First-principles data

[r²SCAN+rVV10] bare, unpassivated NiSi(010) (space group No. 62, Pnma setting, b shortest), surface Si atom (bonded to 4 Ni and Si, and to Cl and Zr of the adsorbate; level with the adsorbate-free surface's top heavy atom) beside intact adsorbed ZrCl4, surface coverage 0.89 nm⁻² (remark: the thin slab distorts; the surface is metastable, as it has a lower form; a bond of the surface opens): shortest Si-Ni bond distance = 2.23 Å, maximum Si–Ni bond length = 2.40 Å, r(Si-Si) = 2.41 Å, interatomic distance of the Si-Cl bond (substrate to adsorbate) = 2.18 Å, interatomic distance of the Si-Zr bond (substrate to adsorbate) = 3.04 Å